- α-cristobalite SiO2(101) surface with a single-silanol density of 4.9 nm⁻², reaction O-Ni(acac)* + H2O → O-Ni(OH)* + Hacac (co-reactant's ligand exchange; following O-H* + Ni(acac)2 → O-Ni(acac)* + Hacac; the grafted Ni is bonded to one O and one OH of the surface), 1.63 nm² surface cell: RPBE//r2SCAN+rVV10 (remark: not checked against measurements) E_ads before reaction (negative = bound) -0.23 eV, E(separated products) − E(separated reactants) 1.13 eV, overall reaction energy at the best site found, separated reactants to separated products 0.48 eV